We ran r2SCAN+U on Ni2YSr3O8 (Amm2) and found that its states at the Fermi level per eV per atom of its element (Sr 4d) is 0.005, its states at the Fermi level per eV per atom of its element (Y 4d) is 0.006, its states at the Fermi level per eV per atom of its element (Ni 3d) is 0.12 and its states at the Fermi level per eV per atom of its element (O 2p) is 0.081.

When YCu2Zn2 (P4/nmm) is calculated with r2SCAN, the unscreened plasma energy of free electrons is 6.07 eV, the least unscreened plasma energy over polarisations is 4.99 eV, the lowest plasmon is 13.03 eV, the plasmonic quality −ε1/ε2 at 633 nm is 2.0, the sunlight absorbed by an opaque piece is 23 % and the daylight through a 10 nm film is 47 %.

When Sr3Ba3As2P4 (P-62m) is calculated with r2SCAN+rVV10, the mean Bader charge (Ba) is 1.26 e, the mean Bader charge (Sr) is 1.44 e, the mean Bader charge (As) is -1.33 e and the mean Bader charge (P) is -1.36 e.

When In2Sn5 (R-3m) is calculated with r2SCAN, the electrons per atom (filled shells, Sn 5p) is 2.3 and the band centre from the Fermi level (filled shells, Sn 5p) is -3.20 eV.

When CoZr4Ge3 (Pm) is calculated with r2SCAN, the elastic constant (C46) is 7.8 GPa.

We ran r2SCAN on Hf2Sb (I4/mmm) and found that its electrons per atom (filled shells, Hf 5d) is 3.1, its band centre from the Fermi level (filled shells, Hf 5d) is -2.26 eV, its electrons per atom (filled shells, Sb 5s) is 1.4, its band centre from the Fermi level (filled shells, Sb 5s) is -10.61 eV, its electrons per atom (filled shells, Sb 5p) is 3.5 and its band centre from the Fermi level (filled shells, Sb 5p) is -4.05 eV.

We ran r2SCAN+rVV10 shifted to the HSE06 gap on KTlAg2Br6 (R3) and found that its computed onset above band gap is 0.16 eV, its onset of direct absorption at 10 per μm is 1.82 eV, its direct absorption at 589 nm is 5.4 per μm and its efficiency of an ideal solar cell 0.5 μm thick by direct absorption is 28.6 %.

When In2ZnBiO6 (R3) is calculated with r2SCAN, the electrons per atom (filled shells, Bi 6s) is 1.5, the band centre from the valence band top (filled shells, Bi 6s) is -9.20 eV, the electrons per atom (filled shells, Bi 6p) is 1.2, the band centre from the valence band top (filled shells, Bi 6p) is -4.80 eV, the electrons per atom (filled shells, Zn 3d) is 9.9 and the band centre from the valence band top (filled shells, Zn 3d) is -5.43 eV.